DFT results

MgGa5O8 (magnesium gallium oxide) [F-43m]; DFT (PBEsol); volume per atom: 10.7 Å³ per atom
BaSr3Pt4Te4 (barium strontium platinum telluride) [C2/m]; DFT (PBEsol); volume per atom: 26.3 Å³ per atom
Ti5Se4 (titanium selenide) [I4/m]; MACE-MPA-0 (machine-learned potential); volume per atom: 18.5 Å³ per atom
Cu-Au-In compound Cu4Au4In [Cm]; DFT (PBEsol); volume per atom: 15.0 Å³ per atom
In2PAs [Pmc21]; DFT (r2SCAN); volume per atom: 27.1 Å³ per atom
Sr3Hg2SnGe (strontium mercury tin germanide) [C2/c]; PET-MAD-S 1.6 (machine-learned potential); volume per atom: 31.2 Å³ per atom
U4SbPN4 [Cmmm]; rVV10; volume per atom: 18.1 Å³ per atom
Fe-Co-Ga compound FeCo5Ga6 [Immm]; DFT (r2SCAN); volume per atom: 11.5 Å³ per atom
SiGe3 [I-42d]; DFT (PBEsol); volume per atom: 22.0 Å³ per atom
V-Mn-Co-Pt compound VMnCoPt [P-1]; DFT (r2SCAN) (remark: doubtful); volume per atom: 13.4 Å³ per atom
Sr-Ag-Au-Bi compound Sr2AgAuBi2 [P-4m2]; DFT (PBEsol); volume per atom: 29.4 Å³ per atom
Ti-Co-Rh-Al compound TiCoRhAl [I-4m2]; hybrid DFT (HSE06); volume per atom: 13.4 Å³ per atom
CsKPH [P3m1]; DFT (PBEsol); volume per atom: 30.3 Å³ per atom
Pd3Au3InSb (palladium gold indium antimonide) [Pm]; MS1; volume per atom: 17.0 Å³ per atom
Nb-V-Ga compound NbV2Ga2 [C2/m]; PET-OMat-S (machine-learned potential); volume per atom: 15.2 Å³ per atom
Zr-Ta-W compound Zr3TaW8 [P3m1]; DFT (r2SCAN); volume per atom: 18.2 Å³ per atom
BaMnRuP2 (barium manganese ruthenium phosphide) [I-4m2]; SevenNet-l3i5 (machine-learned potential); volume per atom: 19.5 Å³ per atom
Ta-Pt compound Ta2Pt [I4/mcm]; PET-OMat-S (machine-learned potential); volume per atom: 17.7 Å³ per atom
ZrSSe [Cm]; HSE06+D3; volume per atom: 24.7 Å³ per atom
Ag2B2SSe3 [P1]; DFT (r2SCAN); volume per atom: 18.2 Å³ per atom
Sn2Ni4SeS5 [Cm]; SevenNet-l3i5 (machine-learned potential) (remark: doubtful: it relaxed to a cell whose proportions differ from the given one's by over 8%); volume per atom: 18.9 Å³ per atom
ScGaO3 (scandium gallium oxide) [C2/c]; hybrid DFT (HSE06); volume per atom: 11.8 Å³ per atom
Sc2TiO5 [Cmcm]; DFT (PBEsol); volume per atom: 12.3 Å³ per atom
LaSb2O4I [P4/mmm]; DFT (r2SCAN); volume per atom: 18.4 Å³ per atom